Calculated properties

* Pd₂Pt₄Ge₃ (Amm2): PET-OMat-S (machine-learned potential) (remark: doubtful: the cell and its end members may not have kept one structure) ΔE_mix vs. P6̄2m Pt₂Ge and P6̄2m Pd₂Ge -35.75 meV atom⁻¹